- WAg (Cmmm): GGA-PBEsol ΔEf 0.64 eV atom⁻¹